When RuIr (P4/mmm, No. 123) is calculated with MACE-MPA-0 (machine-learned potential), the E_f is -0.02 eV atom⁻¹.

We ran r2SCAN+rVV10 on KLaTiO4 (P4/nmm) and found that its E_f is -3.33 eV atom⁻¹.